Ti3RuZnCd in I4/mmm; HSE06 hybrid DFT; calculated E_gap 0.0 eV